First-principles data

Compound  Space group  Theory  Calculated energy gap [eV]
Li2AgAsS4  I-42m  r2SCAN+rVV10  1.72